At the PBEsol level, tetragonal LaAu2GeSi (I4mm, tetragonal) shows a bulk modulus of 112 GPa.
At the EAM (force field) level, tetragonal Pt3Ni2Au (P4/mmm, tetragonal) shows a bulk modulus of 203 GPa.
According to PBEsol, tetragonal Ca2PtN2 (I4/mmm, tetragonal) has a bulk modulus of 95 GPa.
At the PBEsol level, trigonal MgLaNi2Zn2 (P-3m1, trigonal) shows a bulk modulus of 87 GPa.
According to HSE06, Ni6InSb (P-6m2) has a bulk modulus of 180 GPa.
At the SevenNet-0+D3(BJ) (machine-learned potential) level, tetragonal ZnGa2ZrN4 (I-4, tetragonal) shows a bulk modulus of 159 GPa.
At the MACE-MPA-0 (machine-learned potential) level, Ti2NbC (C2/m) shows a bulk modulus of 162 GPa.
At the PET-MAD-S 1.6 (machine-learned potential) level, cubic NaMgLaAg (F-43m, cubic) shows a bulk modulus of 34 GPa.
At the SevenNet-0 (machine-learned potential) level, orthorhombic NbMo (Amm2, orthorhombic) shows a bulk modulus of 219 GPa.
According to rVV10, cubic ordered Sr0.75Ca0.25Cl2 (Pm-3m, cubic) has a bulk modulus of 40 GPa.
According to PBEsol, BaLaTi2O5 (P4/mmm) has a bulk modulus of 163 GPa.
According to PET-OMAD-S (machine-learned potential), chalcopyrite CuBSe2 has a bulk modulus of 96 GPa.
According to PBEsol, tetragonal Mg2RuPtCu4 (I4/mmm, tetragonal) has a bulk modulus of 148 GPa.
According to PBEsol, triclinic Hg2SiSe3S (P1, triclinic) has a bulk modulus of 35 GPa.
According to PBEsol, Zn2Sc2Zr (I4/mmm) has a bulk modulus of 78 GPa.
According to PET-OMat-S (machine-learned potential), HfAu2Al (P63/mmc) has a bulk modulus of 138 GPa.
According to PBEsol, tetragonal CuAu2BiSe4 (I-42m, tetragonal) has a bulk modulus of 67 GPa.
At the PBEsol level, HgZn7S6Te2 (P3m1) shows a bulk modulus of 65 GPa.
At the Stillinger-Weber (force field) level, orthorhombic Hg3Se2Te (Imm2, orthorhombic) shows a bulk modulus of 48 GPa.
According to LDA, cubic Ca2Ru (Fm-3m, cubic) has a bulk modulus of 47 GPa.
At the PET-OMat-S (machine-learned potential) level, Hf2SiGe (Pmn21) shows a bulk modulus of 137 GPa.
At the PBEsol+SOC level, LaAlBr6 (Fm-3m) shows a bulk modulus of 33 GPa.
According to PBEsol, chalcopyrite AgGaSe2 (I-42d, tetragonal) has a bulk modulus of 60 GPa. In experiments on AgGaSe2 (I-42d), the bulk modulus is 54.8 GPa (chalcopyrite).
According to PET-MAD-S 1.6 (machine-learned potential), monoclinic Cs2BrClF4 (P2/m, monoclinic) has a bulk modulus of 14 GPa.
According to PET-OMAD-S (machine-learned potential), tetragonal Nb3Mo5 (P-4m2, tetragonal) has a bulk modulus of 218 GPa.
According to MACE-MPA-0 (machine-learned potential), orthorhombic Hf5Sc3In (Fmm2, orthorhombic) has a bulk modulus of 81 GPa.
According to MACE-MPA-0 (machine-learned potential), rhombohedral BaSrLaRuO6 (R3, rhombohedral) (remark: not the ground state) has a bulk modulus of 114 GPa.
At the PBEsol level, rhombohedral ordered AlSe0.5S0.5 (R3m, rhombohedral) shows a bulk modulus of 29 GPa.
According to SevenNet-l3i5 (machine-learned potential), Sc2ZrN3 (Immm) has a bulk modulus of 208 GPa.
At the PET-OMAD-S (machine-learned potential) level, HfZrMo2 (P4/mmm) shows a bulk modulus of 144 GPa.
According to MACE-MPA-0 (machine-learned potential), tetragonal LaMg2Cu2 (I4/mmm, tetragonal) has a bulk modulus of 47 GPa.
At the optB88-vdW level, orthorhombic Ca2BiSb2 (Immm, orthorhombic) shows a bulk modulus of 41 GPa.